Formula & Space group & Theory & Absorption threshold for vertical transitions at α = 10 μm⁻¹ [eV] & Direct-transition absorption coefficient α(589 nm) [per μm] & Ideal solar conversion efficiency of a 0.5 micron thick PV cell without phonon-assisted absorption [%] \\
\hline
Co1 K2 N6 Na1 O12 & Fm-3, no. 202 & r2SCAN+U shifted to the HSE06 gap & 4.47 & 0.00 & 0.0 \\
F6 Fr2 Li1 Mo1 & Fm-3m, no. 225 & r2SCAN+U shifted to the HSE06 gap & 7.82 & 0.00 & 0.0 \\